HSE06 on r2SCAN geometries gives an O atom (bonded to 2 Ga and 1 Zn; 3.94 Å from the defect) at interstitial H (charge +1; as a hydroxyl; nearest metals Ga at 2.3 Å, Ga at 2.6 Å, In at 2.7 Å, Ga at 2.9 Å and Ga at 3.1 Å) in InGaZnO4 (amorphous, low density, 4.75 g/cm³) (remark: such values missed their lab check; a learned potential made the glass; includes a lasting rearrangement of the glass) a C_Q(¹⁷O) of 4.95 MHz.